First-principles data

SnPbCGe (space group R3m) was studied in PET-MAD-S 1.6 (machine-learned potential) (remark: doubtful: the cell and its end members may not have kept one structure), where its Pb2CGe–Sn2CGe mixing energy (R3m endmembers as reference) equals -22.31 meV atom⁻¹.